DFT results

[LDA] ordered Mg0.5Zn0.5Se (No. 156), P3m1 ordering, 38% unlike pairs: atomic volume = 23.5 Å³ per atom